Simulation summary

crystal & space group & case & theory & remark & result \\
\hline
Ca$_3$Ga$_3$Sn$_2$VO$_{14}$ & P321 & - & HSE06 & doubtful & extinction coefficient k at 589 nm 0.000 \\
Sr$_2$HgGe & Fm$\bar{3}$m & - & r²SCAN & doubtful & extinction coefficient k at 589 nm 3.510; extinction coefficient k at 193 nm 1.827 \\
HfZrPtS$_3$Se$_3$ & Cm & - & r2SCAN+D3(BJ) & doubtful & extinction coefficient k at 589 nm 1.281 \\
Ag$_2$Bi$_2$ZrO$_4$Se$_2$ & I4/mmm & ε$_{biax}$ = +1.5% in the (001) plane, all other strains zero & PBEsol & doubtful & extinction coefficient k at 589 nm 0.923 \\